First-principles data

We ran r2SCAN+U on Tl2MnPdF6 in I4/mmm and found that its ΔEf is -2.10 eV per atom.

We ran r2SCAN on Ni4Co6YLa in P6/mmm, no. 191 and found that its ΔEf is -0.09 eV per atom.

When IrHfRb2O6 in Fm-3m, no. 225 is calculated with r2SCAN, the ΔEf is -1.99 eV per atom.

We ran r2SCAN on ScFe4Be8 in I4/mmm and found that its ΔEf is 0.03 eV per atom.

We ran r2SCAN on ZnCuNaF6 in R-3, no. 148 and found that its ΔEf is -2.28 eV per atom.

We ran PBE on pyrite-type RhTe2 and found that its ΔEf is -0.39 eV per atom.

When NbCs2SBr5 in I4mm, no. 107 is calculated with HSE06, the ΔEf is -1.47 eV per atom.

When Bi3AgTe3S2 in R3m, no. 160 is calculated with PBE, the ΔEf is -0.24 eV per atom.